- a-SiO₂ (4.1 OH/nm²), reaction O-H* + AlMe2(OiPr) → O-AlMe2* + iPrOH (AlMe2(OiPr) = isopropoxodimethylaluminium) at a full inhibitor layer of bis(dimethylamino)dimethylsilane (bound by SiMe2(NMe2)2 + H* → SiC4H12N* + C2H7N; 2.1 per nm²), 1.45 nm² supercell, gas pressure 10 Pa: transition-state theory on ωB97M-V//r²SCAN+rVV10 (remark: not checked against measurements; one patch of a glass that a learned potential made; the slab has a lower form; with estimated vibrations) Arrhenius activation energy of desorption of the gaseous product (250 °C) 0.94 eV, log10 of the rate constant of desorption of the gaseous product in s⁻¹ (250 °C) 7.9
- amorphous Ta2O5 with 4.7 OH per nm², reaction AcOH* → AcOH at a full inhibitor layer of acetic acid (bound by AcOH + OH* → C2H3O2* + H2O; 3.9 per nm²), 1.27 nm² cell: transition-state theory on HSE06-D3(BJ)//r²SCAN+rVV10 (remark: r2SCAN+rVV10 missed its lab check on layers' densities and losses; one patch of a glass that a learned potential made; the slab has a lower form; with estimated vibrations) Arrhenius activation energy of desorption of the gaseous product (250 °C) 0.42 eV, log10 of the rate constant of desorption of the gaseous product in s⁻¹ (250 °C) 12.2
- a-Si₃N₄ with 4.3 NH₂/nm² and 4.3 NH/nm², reaction N-H* + CoCp2 → N-Co(C5H5)* + CpH (CoCp2 = bis(cyclopentadienyl)cobalt), 1.16 nm² supercell, gas pressure 10 Pa: transition-state theory on HSE06-D3(BJ)//r²SCAN+rVV10 (remark: not checked against measurements; its edge-sharing tetrahedra may be unusually reactive; its electronic state is in doubt; one patch of a glass that a learned potential made; the slab has a lower form) Arrhenius activation energy of desorption of the gaseous product (250 °C) 0.70 eV, log10 of the rate constant of desorption of the gaseous product in s⁻¹ (250 °C) 12.6
- amorphous MoO₃ with 4.1 × 10¹⁴ OH/cm² (model of Mo native oxide), reaction O-H* + Hf(OtBu)4 → O-Hf(OtBu)3* + tBuOH (Hf(OtBu)4 = tetrakis(tert-butoxo)hafnium), 1.46 nm² supercell, gas pressure 10 Pa: transition-state theory on rev-vdW-DF2//r²SCAN+rVV10 (remark: not checked against measurements; a structure isn't fully relaxed; an upper limit; one patch of a glass that a learned potential made; with estimated vibrations) Arrhenius activation energy of desorption of the gaseous product (250 °C) 0.56 eV, log10 of the rate constant of desorption of the gaseous product in s⁻¹ (250 °C) 8.1
- amorphous Al2O3 with 7.2 OH per nm², reaction OH* + Si(nBu)(OH)3 → C4H11O3Si* + H2O (Si(nBu)(OH)3 = butyltrihydroxysilane), 1.11 nm² cell, gas at 10 Pa: transition-state theory on HSE06-D3(BJ)//r²SCAN+rVV10 (remark: not checked against measurements; one patch of a glass that a learned potential made; the slab has a lower form; with estimated vibrations) Arrhenius activation energy of desorption of the gaseous product (250 °C) 0.88 eV, log10 of the rate constant of desorption of the gaseous product in s⁻¹ (250 °C) 7.7
- Cu₂O(100) model of the Cu native oxide, with 5.6 bridging OH sites per nm², reaction [C4H9O3P]H* + Hf(NMe2)4 → [C4H9O3P]Hf(NMe2)3* + HNMe2 (Hf(NMe2)4 = tetrakis(dimethylamido)hafnium) at a full inhibitor layer of butylphosphonic acid (bound by BuPO3H2 + OH* → PC4H10O3* + H2O; 5.6 per nm²), less one molecule per cell,, 1.43 nm² supercell, gas pressure 10 Pa: transition-state theory on r²SCAN+rVV10 (remark: not checked against measurements; a surface atom is drawn up, over an unknown barrier; its electronic state is in doubt; other bonds change too; the reference layer relaxed to a lower form; with estimated vibrations) Arrhenius activation energy of desorption of the gaseous product (250 °C) 0.40 eV, log10 of the prefactor of desorption of the gaseous product in s⁻¹ (250 °C) 16.8, log10 of the rate constant of desorption of the gaseous product in s⁻¹ (250 °C) 13.0
- amorphous HfO2 with 6.7 OH per nm², reaction C6H6N* + H* → aniline at a full inhibitor layer of aniline (bound by aniline + OH* → C6H6N* + H2O; 4.2 per nm²), 1.19 nm² cell: transition-state theory on HSE06-D3(BJ)//r²SCAN+rVV10 (remark: r2SCAN+rVV10 missed its lab check on layers' densities and losses; one patch of a glass that a learned potential made; other bonds change too; with estimated vibrations) Arrhenius activation energy of desorption of the gaseous product (250 °C) 1.49 eV, log10 of the rate constant of desorption of the gaseous product in s⁻¹ (250 °C) 3.6